Simulation summary

Q: What does HSE give for rhombohedral Cu3NbS3Se (R3m, No. 160)?
A: The calculated largest energy gap near the Fermi level is 2.498 eV and the calculated E_LUMO − E_HOMO is 2.498 eV.

Task: estimate the HSE result for a neutral vacant La site (site 4 of 4) in tetragonal intermetallic MgLa9Sn2 (P4/mmm, No. 123) (24-atom cell, from the pure elements) (remark: doubtful: it includes the strain energy of another functional's geometry).
Answer: formation energy E_f 1.20 eV